Simulation summary

Ag(001) on top of ZnO(10−10)
functional: r2SCAN+rVV10
metal–substrate distance: 2.11 Å

Bi(0001) on top of Nb$_{2}$O$_{5}$(111)
functional: r2SCAN+rVV10
metal–substrate distance: 2.37 Å

Sr(111) on top of VC(110)
functional: r2SCAN+rVV10
metal–substrate distance: 2.11 Å

Pt(111) on top of AlF$_{3}$(11−20)
functional: r2SCAN+rVV10
metal–substrate distance: 2.79 Å